gaseous TeH(CF3)⁻, doublet, anion of: hydrido(trifluoromethyl)tellurium by ωB97X-D3(BJ) → charge on the Te atom from Hirshfeld population analysis (HPA) -0.46 e, charge on the H atom from Hirshfeld population analysis (HPA) -0.04 e, Hirshfeld charge on the CF₃ group -0.50 e, spin population (Hirshfeld) of the tellurium atom 0.57, spin population (Hirshfeld) of the hydrogen atom 0.01, trifluoromethyl ligand spin population (Hirshfeld analysis) 0.42
substrate-free (001) film of beta-Ga2O3 (C2/m) made up of 6 cationic layers, indexed on a 12.2 × 3.0 × 5.8 Å cell, at -2% biaxial strain, bare by r2SCAN+rVV10 (remark: the same calculation in HSE06 missed its lab check; the k-mesh can miss a band edge) → IE from the bulk valence band edge (two-face mean) 8.37 eV
scission of the Si-N bond of Si(NH2)3-NHSiH3 (a Si3N4 model cluster) by H2F3⁻ in aqueous solution, 3 further explicit waters, etchant at 1 mol/L, associative path by LC-ωPBE-D3(BJ)/SMD//B3LYP-D4 (remark: this method missed its lab check) → product-complex free energy at 25 °C, referenced to the free reactants -66.7 kJ mol⁻¹
CH2CHCH2 on Mo(111) by rev-vdW-DF2 (remark: this method missed its lab check) → formation energy referenced to gas-phase CH4 and H2 1.60 eV
dissociation of adsorbed Al(CH3)2Br into adsorbed Al(CH3)2 and Br on the Al/Sc-terminated Al3Sc(111) surface by harmonic transition-state theory on r2SCAN+rVV10//rev-vdW-DF2 (remark: the same calculation in rev-vdW-DF2 missed its lab check on barriers; the saddle is mainly another motion than the bond's breaking) → lg(k_fwd/s⁻¹) at 200 °C 10.2, lg(k_fwd/s⁻¹) at 300 °C 10.6, lg(k_fwd/s⁻¹) at 400 °C 10.8, common logarithm of the rate constant of the back reaction in s⁻¹ per site, at 300 °C and unit coverages 8.0, log10 of the reactive sticking coefficient at 300 °C 0.0
zinc-blende GaAs (F-43m), Cu on Ga's site, charge -2 by r²SCAN → average net Bader charge of 4 arsenic atoms at a distance of 2.4 Å from the defect centre -0.59 e, average net Bader charge of 11 gallium atoms at a distance of 4.0 Å from the defect centre 0.65 e
gas-phase reaction e + FeO(OH)2 → OH⁺ + FeO(OH) + 2e by PBE0-D3(BJ)//ωB97X-D3(BJ) (remark: not checked against measurements; the double hybrid and the other functionals disagree; a ground state's spin is unsure) → thermochemical threshold at 0 K 15.77 eV
zinc- and titanium-codoped wurtzite AlN, with 8.33% and 8.33% of cation sites occupied, respectively, (0001) film at -3% biaxial strain, one quasi-random Al40Zn4Ti4N48 cell by r2SCAN+rVV10 → unit-cell volume per cation site 20.40 Å^3, c-to-a ratio 1.672, mean wurtzite internal parameter u 0.3740, average in-plane stress (positive = tensile, negative = compressive) -14.6 GPa